{"formula": "gaseous bis(cyclopentadienyl)osmium (OsCp2)", "case": "Os atom (bonded to 10 C), free gas-phase molecule", "xc": "RPBE ΔSCF on r2SCAN+rVV10 geometries", "remark": "its lab check passed, but lacked some of these elements; its calibration, in a metal, may not carry over; less sure for a transition metal in a compound", "core-level Os 4f7/2 binding energy (from the vacuum level, calibrated to one measured line) [eV]": 55.89}